Computed values

compound  space group  case  functional  distance from the Gd atom to its nearest neighbour, O (charge +1) [Å]  displacement of the Gd atom from the lattice site (charge +1) [Å]  distance from the Gd atom to its nearest neighbour, O (charge 0) [Å]  displacement of the Gd atom from the lattice site (charge 0) [Å]  distance from the Gd atom to its nearest neighbour, O (charge -1) [Å]  displacement of the Gd atom from the lattice site (charge -1) [Å]
HfZrO4  Cmmm  Gd on Zr's site  DD-RSH-CAM  2.13  0.46  2.20  0.17  2.24  0.00